{"formula": "RbHS (rubidium bisulfide)", "sg": "R3m, #160", "case": "neutral S(i) defect, 36-atom cell, from the pure elements", "xc": "optPBE-vdW", "remark": "doubtful: it includes the strain energy of another functional's geometry", "ΔE_f [eV]": 0.78}
{"formula": "Sn3GeO8", "sg": "C222, #21", "case": "neutral V(O) defect (site 2 of 3), 36-atom cell, from the pure elements", "xc": "GGA-PBEsol", "ΔE_f [eV]": 3.66}
{"formula": "MoPtNi4", "sg": "F-43m, #216", "case": "neutral Mo(Ni) defect, 24-atom cell, from the pure elements", "xc": "MACE-MPA-0 (machine-learned potential)", "ΔE_f [eV]": 0.83}
{"formula": "Sr3Ca3As4P2", "sg": "P-62m", "case": "neutral P vacancy, 36-atom cell, from the pure elements", "xc": "HSE", "ΔE_f [eV]": 2.12}
{"formula": "In3AlP3As", "sg": "Cm, #8", "case": "neutral V(As) defect (site 2 of 2), 32-atom cell, from the pure elements", "xc": "PBEsol+D3(BJ)", "remark": "doubtful: it includes the strain energy of another functional's geometry", "ΔE_f [eV]": 3.19}
{"formula": "Cd4SSe3", "sg": "Pmm2, #25", "case": "neutral S(Se) defect (site 2 of 2), 32-atom cell, from the pure elements", "xc": "GGA-PBEsol", "ΔE_f [eV]": -0.12}
{"formula": "PbCd7S8", "sg": "Amm2, #38", "case": "neutral V(Cd) defect (site 3 of 4), 32-atom cell, from the pure elements", "xc": "HSE", "remark": "doubtful: it includes the strain energy of another functional's geometry", "ΔE_f [eV]": 2.89}
{"formula": "SrCa3Mg4", "sg": "P4/mmm, #123", "case": "neutral Ca(Sr) defect, 32-atom cell, from the pure elements", "xc": "PET-MAD-S 1.6 (machine-learned potential)", "ΔE_f [eV]": -0.06}
{"formula": "La2Ir5B4", "sg": "Fmmm, #69", "case": "neutral V(B) defect, 33-atom cell, from the pure elements", "xc": "vdW-DF3-opt2", "remark": "doubtful: it includes the strain energy of another functional's geometry", "ΔE_f [eV]": 1.01}
{"formula": "ReOCl4", "sg": "I4", "case": "neutral Cl vacancy, 30-atom cell, from the pure elements", "xc": "BEEF-vdW", "remark": "doubtful: it includes the strain energy of another functional's geometry", "ΔE_f [eV]": 1.52}
{"formula": "PtV2Te6", "case": "neutral Pt(V) defect in a sheet, 27-atom cell, from the pure elements", "xc": "HSE", "remark": "doubtful: it includes the strain energy of another functional's geometry", "ΔE_f [eV]": 0.17}
{"formula": "intermetallic Rb₃KNa₂Bi₂", "sg": "P3m1", "case": "neutral K-on-Rb antisite defect (next to 4 Bi, 3 Na and 4 Rb), 32-atom cell, μi = μi(pure element)", "xc": "r²SCAN", "ΔE_f [eV]": -0.02}